Computed values

ErV3Co3Sn6 (#183) by r²SCAN -> heat of formation -0.1 eV per atom